| compound | case | method | remark | thermodynamic charge transition level ε(+1/0) referenced to the InP valence band maximum [eV] | E_CBM(InP) − ε(+1/0) [eV] | defect level (+1/0) above EV of a-Al2O3 [eV] | (+1/0) charge transition level below the CBM of amorphous Al2O3 [eV] | thermodynamic charge transition level ε(0/-1) referenced to the InP valence band maximum [eV] | E_CBM(InP) − ε(0/-1) [eV] |
|---|---|---|---|---|---|---|---|---|---|
| a P vacancy near the interface of Al2O3 on In-terminated InP(001) | 8.0 Å into the InP from interface 1, the upper cation-terminated (001) face of InP against Al2O3, at a site bonded to 4 In | HSE06 | one site in one model; a metastable level; this method missed its lab check | 1.12 | 0.20 | 2.90 | 2.53 | 0.99 | 0.33 |